Computed values

Q: What does optB88-vdW//rev-vdW-DF2 give for the reaction Ni(CO)4* → Ni(CO)3* + CO* on Al/Ni-terminated NiAl(110) (remark: this method puts whole depositions too far uphill)?
A: The ΔrE for separately adsorbed species is -0.40 eV.

Q: What does DFT-PBEsol give for the band of the torsion of CH3 bonded to N (mixed with the skeletal bend at Si bonded to two C, N and O; rock of CH3 bonded to Si; the highest in wavenumber of 3 such; one mode per cell) at the reacting site after the step SiMe2(NMe2)2 → SiMe2(NMe2)* + NMe2* on adsorbate-free (1̄11) face of monoclinic-phase HfO₂ (computational cell 1.3 nm² in area) (remark: not checked against measurements; the product may have lower forms; rough, from few k-points)?
A: The infrared intensity per cell, sum of the two in-plane polarizations is 2.8 km/mol.

Task: estimate the RPBE on r2SCAN geometries result for the recoil ejection of O from the surface of initially clean W(110) surface with O at a coverage of 10.6 × 10¹⁴ cm⁻² (outermost O atom with 3 O-W bonds to the surface, recoil along the outward surface normal, 0.85 nm² cell, 0 K) (remark: the same calculation in r2SCAN missed its lab check on differences between elements' cohesive energies).
Answer: E_removal (neutral O to infinite separation, unrelaxed) 6.56 eV

Task: estimate the r2SCAN+rVV10 result for the reaction Ga* + F* + H2(g) → GaH* + HF(g) at a top Ga atom (originally bonded to 3 N and 3 F) on GaN(0001), with three F for every four top Ga atoms (1.40 nm² cell) (remark: not checked against measurements; the polar slab has an unscreened field).
Answer: energy of reaction for ligand uptake 0.95 eV

Task: estimate the HISS result for substitutional Tc on the Si site in beta-silicon nitride (total magnetization (μB): 1 for q = 0, 0 for q = -1) (remark: such values missed their lab check).
Answer: vertical optical emission energy, conduction band to defect, charge 0 before capture 2.39 eV, vertical electron photoionization energy of the defect in charge state -1 3.83 eV, vertical photoluminescence energy for hole capture at charge -1 2.80 eV and vertical valence-band-to-defect transition energy, initial charge 0 4.23 eV

Q: What does DFT-PBEsol give for antipolar orthorhombic (Pbca) Hf0.5Zr0.5O2 with Sc on 6.25% of the cation sites and Cl on 3.12% of the anion sites (stress-free, one quasi-random Hf15Zr15Sc2O62Cl2 cell) (remark: not checked against measurements)?
A: The smallest pseudocubic lattice constant is 5.030 Å, the intermediate pseudo-cubic cell parameter is 5.084 Å and the longest pseudocubic axis is 5.259 Å.

Q: What does ωB97M-V/C-PCM//B3LYP-D4 give for F⁻ attack on the Si-Si bond of SiH₂-SiH₂ in the ring SiH₂(SiH₂)₅ in aqueous solution (amorphous-silicon cluster model) (extra explicit waters: 3, etchant: 1 M, mechanism: associative) (remark: this method missed its lab check; no saddle was found, so a constrained structure stands in for it)?
A: The ΔG‡ of TS2 (Si–Si scission, 25 °C) measured from the separated reactants is 83.1 kJ/mol and the relative Gibbs energy of the third transition state (Si-O bond formation, 25 °C, separated reactants = 0) is 80.6 kJ/mol.

Q: What does DFT-HSE06 give for substitutional Rh on the Zn site in wurtzite zinc oxide (lowest formation energy configuration for each q) (remark: not checked against measurements)?
A: The defect level E(+2/+1) − Ev, hydrostatic strain with ΔV/V₀ = -1.5% is 0.726 eV, the defect level E(+2/+1) − Ev, hydrostatic strain with ΔV/V₀ = +1.5% is 0.777 eV, the defect level E(+2/+1) − Ev, (001) biaxial strain of -2% is 0.745 eV, the defect level E(+2/+1) − Ev, (001) biaxial strain of +2% is 0.785 eV, the (+2/+1) charge transition level above the VBM at -1% strain under uniaxial stress along [100], most favorable defect orientation is 0.757 eV and the (+2/+1) charge transition level above the VBM at +1% strain under uniaxial stress along [100], most favorable defect orientation is 0.775 eV.

Task: estimate the DD-r2SCAN result for Al on Si's site next to Al on Si's site in 4H-SiC (space group P63mc) (in its lowest form at each charge) (remark: the spin is unsure; not checked against measurements).
Answer: minimum principal component of the elastic dipole tensor for q = 0 (positive = expansive) 5.9 eV, intermediate principal elastic dipole component, charge 0 (sign convention: positive = expansive) 8.9 eV and largest eigenvalue of the defect force-dipole tensor at charge 0 (positive when the defect expands the lattice) 16.8 eV

Task: estimate the B2GP-PLYP-D3(BJ)//ωB97X-D3(BJ) result for the gas-phase dissociative electron attachment e⁻ + SeCl(OtBu) → SeCl⁻ + OtBu (remark: not checked against measurements).
Answer: thermochemical threshold at 0 K 0.07 eV

Task: estimate the result of a mean-field microkinetic model on r2SCAN+rVV10//rev-vdW-DF2 (worse than guessing on published processes) for thermal ALD of Mo on Mo(321) from MoO2(acac)2, then Si2H6 (doses: 10 Pa for 2 s then 100 Pa for 10 s, with 5 s purges, acac: acetylacetonate) (remark: this model missed its lab check; every site acts as a step edge in the model; the precursor already loosens a ligand as it lands; the model has no sink for the precursor's carbon, so any that stays limits growth; saturation is unsure, as dense layers rebuild the surface; no growth of Mo, with solid SiO2 favoured; that may be false, as this functional puts deposition too far uphill).
Answer: net Mo growth per cycle at 200 °C 0.00 atoms/nm²

Task: estimate the DFT-PBEsol result for Pca2₁ HfO₂ with an uncompensated oxygen-vacancy concentration of 3.12% of the O sublattice (clamping: polar-phase (001) plane at +2% biaxial strain, orientation: lowest in energy for this phase, cell: Hf₃₂O₆₂) (remark: not checked against measurements).
Answer: smallest pseudocubic lattice constant 4.947 Å, intermediate pseudo-cubic cell parameter 5.115 Å and longest pseudocubic axis 5.332 Å

Q: What does PBEsol on HSE06 geometries give for a Si dangling bond (backed by three Si) (charge 0; spin moment 1 μB; 0.9 Å into the Si from the interface; nearest its centre are Si at 0.0 Å, Si at 2.3 Å and Si at 2.3 Å) in a stack of Si(001)–SiO₂ interface subjected to a biaxial compression of 1.5% (remark: atoms' shifts narrowly missed their lab check; one small model of the interface)?
A: The defect-induced initial-state ΔEB(O 1s) for one atom at a distance of 3.7 Å from the defect center is 0.02 eV, the defect-induced initial-state ΔEB(Si 2p) for one atom at a distance of 3.7 Å from the defect center is 0.01 eV, the defect-induced initial-state ΔEB(Si 2p) for one atom at a distance of 3.8 Å from the defect center is 0.02 eV, the defect-induced initial-state ΔEB(Si 2p) for one atom at a distance of 3.9 Å from the defect center is 0.01 eV, the defect-induced Si 2p core-level binding energy shift (initial-state approximation, mean of 3 atoms at 4.0 Å from the defect centre) is -0.01 eV and the defect-induced Si 2p core-level binding energy shift (initial-state approximation, mean of 2 atoms at 4.1 Å from the defect centre) is -0.01 eV.

Task: estimate the r2SCAN on HSE06 geometries result for a substitutional Bi dopant in diamond cubic silicon (space group Fd3̄m) (charge 0, spin 1/2, about Td symmetry, nucleus: Si with 4 Si at 2.36 Å, 6.67 Å from the atom with the most spin, mean of 4 alike) (remark: the cell is far too small for this state).
Answer: ∫(ρ↑ − ρ↓) dV over the atom's Voronoi cell 0.004 electrons

Q: What does optB88-vdW on rev-vdW-DF2 geometries give for an ordered monolayer of the amine C6H7N (R-NH2 → RNH2*, R = phenyl) on pristine (0001) surface of hexagonal La₂O₃ (remark: this kind of calculation missed its lab check)?
A: The packing density with the lowest energy per molecule among 2.99, 3.74 and 4.99 is 2.99 molecules/nm².

Task: estimate the harmonic transition-state theory on RPBE//rev-vdW-DF2 result for the surface reaction CHCHCCCHCHCC_ads → CCHCCCHCHCC_ads + H_ads on single-crystal Rh(100).
Answer: 200 °C forward rate constant, log10(k/s⁻¹) 6.5, 300 °C forward rate constant, log10(k/s⁻¹) 7.7, 400 °C forward rate constant, log10(k/s⁻¹) 8.5 and base-10 logarithm of the per-site reverse rate constant in s⁻¹ at 300 °C and unit coverages 7.5

Task: estimate the DFT-r2SCAN result for anatase TiO2 (I41/amd) with F on 3.12% of the O sites (1.8×10²¹ cm⁻³) (periodic array of neutral dopants, at the undoped r2SCAN lattice, no spin-orbit coupling) (remark: not checked against measurements).
Answer: EF − EC (rigid-band approximation, undoped host at the same electron concentration) 0.449 eV and rigid-band DOS at EF of the host at the same n-type carrier concentration 8.6e+21 per eV per cm³

Q: What does DFT-r2SCAN give for N diffusion along the Σ17 (410)[001] symmetric tilt grain boundary in fcc Cu (remark: this method missed its lab check)?
A: The activation energy for diffusion along [001] (including any defect formation energy) is 0.61 eV, the activation energy for diffusion along [14̄0] (including any defect formation energy) is 1.49 eV, the activation energy difference relative to bulk diffusion, along the easiest direction is -0.47 eV and the activation enthalpy of s·δ·Dgb relative to volume diffusion, lowest-energy direction is -1.54 eV.

Task: estimate the DFT-r2SCAN result for an O atom (bonded to 1 In and 2 Ga; 1.75 Å from the defect) at an O vacancy holding one H (charge +1; as H on metal; the missing O was bonded to 1 In and 2 Ga; nearest metals In at 1.6 Å, Ga at 1.9 Å, Ga at 3.2 Å, In at 3.2 Å and Ga at 3.3 Å) in amorphous indium-gallium oxide (2:1 In:Ga) (remark: such values missed their lab check; a learned potential made the glass; includes a lasting rearrangement of the glass).
Answer: ¹⁷O C_Q 5.67 MHz and electric-field-gradient (EFG) asymmetry η 0.23

Q: What does DFT-HSE06 give for substitutional As on the O site in m-zirconium dioxide (on O bonded to 3 Zr at 2.09 Å on average, magnetization 0 μB per cell at charge +7 and 1 μB per cell at charge +6) (remark: it has rearranged away from the named sites; one charge is never the lowest (negative U); an unsure charge correction; one vibration describes it poorly; such values missed their lab check)?
A: The Huang–Rhys S of the final charge state +7 after a vertical transition at the geometry of charge state +6 is 61, the ħω_eff, charge state q = +7, along the +7/+6 configuration coordinate is 35 meV, the Huang–Rhys S of the final charge state +6 after a vertical transition at the geometry of charge state +7 is 65 and the ħω_eff, charge state q = +6, along the +7/+6 configuration coordinate is 28 meV.

Task: estimate the PBEsol on r2SCAN geometries result for Zr dissolved in trigonal ditantalum nitride (Ta₂N) (space group P3̄1m) (chemical-potential range limited by precipitation of the pure elements or by vacancies forming spontaneously, without other compounds as competing phases) (remark: the same calculation in r2SCAN missed its lab check).
Answer: equilibrium activation energy for diffusion by the Ta vacancy mechanism, relative to its most stable site (Ta-rich limit) 6.40 eV and equilibrium Ea for Ta-vacancy-assisted diffusion from the ground-state site, N-rich 4.81 eV

Q: What does DFT-r2SCAN give for a Zn atom (bonded to 4 O; 3.18 Å from the defect) at interstitial H (charge -1; as H on metal; nearest metals Zn at 1.6 Å, Ga at 1.8 Å, Ga at 2.9 Å, Zn at 3.1 Å and Zn at 3.2 Å) in amorphous gallium-zinc oxide (2:1 Ga:Zn) (remark: not checked against measurements; a learned potential made the glass; usually not the lowest form at this charge; without the cell's charged background, about 0.2 eV higher per unit of positive charge; with the core hole its sign may differ)?
A: The initial-state contribution to the Zn 1s binding energy shift from the average over Zn atoms in the defect-free film is -0.37 eV and the defect-induced initial-state shift in the Zn 1s binding energy of the same atom is -0.10 eV.

Task: estimate the RPBE on r2SCAN geometries result for an extra Re atom in amorphous Ta75Si25 (relaxed from the largest voids, mean over sites) (remark: the same calculation in r2SCAN missed its lab check; a learned potential made the glass; some hops don't start from their lowest state; single hops understate the barrier to diffusion).
Answer: lowest single-hop migration barrier 0.95 eV and solution energy at the saddle point of the lowest-barrier hop, relative to bulk Re 1.97 eV

Q: What does RPBE give for a C DB backed by three Si atoms near the interface of SiO₂ with the polar faces of 4H-SiC, interface model 3 (0.8 Å into the 4H-SiC from interface 2, the C face, (000-1), of 4H-SiC against SiO2, total charge 0, reaction: C-H → bare C + H on a nearby anion) (remark: one path at one site in one model; the same calculation in HSE06 missed its lab check)?
A: The forward activation energy is 2.86 eV.

Q: What does DFT-r2SCAN give for a Zn atom (bonded to 5 O; 3.87 Å from the defect) at an O vacancy (charge 0; the missing O was bonded to 4 Zn; nearest metals Zn at 1.6 Å, Zn at 1.7 Å, Zn at 1.8 Å, Zn at 2.0 Å and Zn at 3.4 Å) in amorphous In-Zn oxide (In:Zn = 1:5) (remark: not checked against measurements; a learned potential made the glass; with the core hole its sign may differ)?
A: The initial-state contribution to the Zn 1s binding energy shift from the average over Zn atoms in the defect-free film is -0.67 eV and the defect-induced initial-state shift in the Zn 1s binding energy of the same atom is -0.16 eV.

Task: estimate the r2SCAN+rVV10 result for SrZrO₃ in the perovskite structure with 1 Mg and 2 La substituting for Zr and Sr, respectively, per 8 f.u. (most stable configuration found, fully relaxed, P1 symmetry, pseudocubic a ≤ b ≤ c) (remark: not checked against measurements; includes local shifts around the defects).
Answer: mean Zr polar displacement along the a axis 0.000 Å, average polar displacement of Zr along b 0.009 Å and site-averaged Zr polar displacement δc 0.009 Å

Q: What does LAK on r2SCAN geometries give for an O atom (neighbours Zn at 1.97 Å (which has 4 O), In at 2.22 Å (4 O), In at 2.26 Å (5 O), In at 2.30 Å (5 O); 4.16 Å from the defect) at an O vacancy holding one H (charge 0; as H on metal; the missing O was bonded to 3 In; nearest metals In at 2.0 Å, In at 2.3 Å, Zn at 2.8 Å, In at 2.8 Å and Zn at 3.2 Å) in amorphous indium-zinc oxide (1:1 In:Zn) (remark: not checked against measurements; a learned potential made the glass; it may ionize in a larger cell; this form is never the stable one in HSE06)?
A: The oxygen-17 isotropic hyperfine coupling (HFC) is -102 MHz, the smallest-magnitude principal component of the oxygen-17 hyperfine interaction is -90.0 MHz, the principal value of A(¹⁷O) with the second-largest magnitude is -90.0 MHz and the ¹⁷O hyperfine principal value (largest in magnitude) is -126 MHz.

Task: estimate the LAK + Landauer transport result for substitutional Zn on Si sites at the (131) twin boundary in C54 TiSi₂ (2.74 solute atoms nm⁻², cell setting with a shortest and c longest) (remark: the same calculation in r2SCAN missed its lab check on pure metals' clean boundaries; may not be converged).
Answer: solute-induced increase in specific grain boundary resistance -0.2 fΩ m², AR 1.71 fΩ m², mean reflection coefficient for electrons 51.8 % and Landauer–Büttiker conductance per unit area 0.3032 ×10¹⁵ S/m²

Q: What does DFT-HSE06 give for In on Ta's site in Aurivillius-phase SrBi2Ta2O9 (space group Cmc21) (with the pure elements as reservoirs) (remark: a hybrid suits this metal reservoir poorly; not checked against measurements)?
A: The energy of defect formation with the Fermi level at the gap centre is 6.96 eV, the thermodynamically stable charge state at EF = E_VBM + Eg/2 is -2 e, the charge-state 0 formation energy (EF at the VB maximum) is 9.04 eV and the charge-state -2 formation energy (EF at the VB maximum) is 10.71 eV.

Task: estimate the DFT-HSE06 result for a Mo interstitial in tetragonal ZnMgSe₂ (space group P4̄m2) (chemically ordered alloy) (remark: a lower state may be missing; this method missed its lab check on levels).
Answer: ZPL energy for hole capture by the +1 charge state 1.61 eV, lattice relaxation energy for hole capture by the +1 charge state 0.30 eV, average vibrational quantum for hole capture by a center of charge +1 29 meV, Huang–Rhys factor S (lower bound, hole capture, q = +1) 10.2, classical barrier for nonradiative hole capture in charge state +1 1.43 eV and peak photon energy emitted if hole capture by the +1 charge state is radiative 1.31 eV

Q: What does DFT-HSE06 give for substitutional C on the O site in rutile tin dioxide (total magnetization (μB): 0 for q = 0, 1 for q = -1) (remark: one charge is never the lowest (negative U); a lower electronic state was found; such values missed their lab check)?
A: The structural relaxation energy of the q = 0 state from the atomic positions of the q = -1 state is 0.81 eV, the Huang–Rhys S of the final charge state 0 after a vertical transition at the geometry of charge state -1 is 20, the ħω_eff, charge state q = 0, along the 0/-1 configuration coordinate is 33 meV, the structural relaxation energy of the q = -1 state from the atomic positions of the q = 0 state is 0.83 eV, the Huang–Rhys S of the final charge state -1 after a vertical transition at the geometry of charge state 0 is 19 and the ħω_eff, charge state q = -1, along the 0/-1 configuration coordinate is 35 meV.

Q: What does r2SCAN+rVV10 give for ZrCp(NMe2)3 adsorbed on α-cristobalite SiO2(101) with 4.9 F per nm² (coverage 0.61 per nm², reacted: split into ZrC9H17N2F (with F from the surface, unbound) and C2H6N (on Si), 1 Zr-N bond opened) (remark: not checked against measurements; other products may be lower)?
A: The ΔE_ads, reactive, from the gas phase (exothermic < 0) is -1.40 eV.